With HSE06, we obtain for Wᵢ diffusion in stannic oxide (No. 136) (rutile, q=+3, unpaired electrons: 1) (remark: r2SCAN's barrier changed by +0.36 eV from the smaller supercell to the larger, so it may not be converged in the cell's size; In r2SCAN, at the lowest form, a mostly filled level lies 0.40 eV above the host's conduction edge, so with that method's gap the defect may not hold this charge there) a migration barrier (within the (0 0 1) plane) of 1.64 eV. With r2SCAN, we obtain for the point defect Hᵢ in bromellite (beryllia) a transition level above valence band (+1/-1) of 4.66 eV. With HSE06, we obtain for a nearest-neighbor Cl_O–Sn_Zn pair in wurtzite zinc(II) oxide (No. 186) a binding energy (positive if they attract) (Cl_O(+1) + Sn_Zn(+2) → Cl_O–Sn_Zn(+3)) of -1.22 eV and a binding energy (positive if they attract) (Cl_O(+1) + Sn_Zn(+1) + e⁻ → Cl_O–Sn_Zn(+1)) of -0.42 eV. Calculations on W on In's site next to interstitial H in bixbyite In2O3 (Ia-3) with PBE0 yield a binding energy (positive if they attract) (W_In(+3) + H_i(+1) → W_In–H_i(+4)) of -0.89 eV. Calculations on the point defect Zr_Y in CaY₂S₄ (No. 62) (4c (0.35, 0.25, 0.3)) with r2SCAN with HSE06 band edges (remark: further charges may be stable) yield an emission width at 300 K (hole capture at charge 0) of 0.36 eV. With HSE06, we obtain for Inᵢ diffusion in scandium(III) oxide (No. 206) (bixbyite, q=+1) a migration barrier (in all three dimensions) of 1.32 eV. Calculations on AgV₂(P₂O₇)₂ (No. 2) with r2SCAN yield a magnetic moment of 0.1 μB/atom. Calculations on Nb on Ti's site in TiSn3O8 (Immm) with HSE06 (remark: further charges may be stable) yield a transition level above valence band (+1/0) of 2.97 eV and a transition level below conduction band (+1/0) of 0.81 eV. Calculations on interstitial As in Rb2Mg5As4 (Cmcm) with r2SCAN+rVV10 with HSE06 band edges yield a zero phonon line (electron capture at charge 0) of 0.87 eV, a relaxation energy (electron capture at charge 0) of 0.34 eV, a mean phonon energy (electron capture at charge 0) of 32 meV, a lower bound on the Huang Rhys factor (electron capture at charge 0) of 10.7, a classical barrier to nonradiative capture (electron capture at charge 0) of 0.21 eV and an emission peak if radiative (electron capture at charge 0) of 0.53 eV. With r2SCAN, we obtain for the (0001) surface of breithauptite (NiSb) (P63/mmc) (ending in half a plane of Sb over Ni) a surface energy of 1.3 J/m2. Calculations on the point defect Siᵢ in devitrite (Na₂Ca₃Si₆O₁₆) with r2SCAN with HSE06 band edges yield a unpaired electrons (charge +4) of 0.00, a unpaired electrons (charge +2) of 0.00, a unpaired electrons (charge 0) of 0.00, a unpaired electrons (charge -1) of 1 and a unpaired electrons (charge -2) of 0.00. Calculations on interstitial H in GeAsS (Pnna) (in the growth that favours it most) with r2SCAN+rVV10 with HSE06 band edges yield a formation energy with Fermi level in mid gap of 1.42 eV. With r2SCAN+rVV10, we obtain for lutetium tritelluride (No. 63) an exfoliation energy of 24.1 meV/Å², an exfoliation energy of 55 meV/atom, a layer states at Fermi level of 0.19 per eV per atom, a layer work function of 4.89 eV and a layer thickness between outermost nuclei of 8.94 Å. With r2SCAN+U, we obtain for the (101) surface of MgVO3 (Cmcm) (ending in MgVO3 over MgVO3) a moment within spheres of topmost atoms (V) of 0.68 μB. With r2SCAN+rVV10, we obtain for a random substitutional alloy of SnS₁₋ₓSeₓ (x = 0.25) (No. 62) a formation energy of -0.5 eV/atom. With r2SCAN, we obtain for LaPt₂In(0001) (No. 194) (La termination above Pt) a work function of 2.3 eV.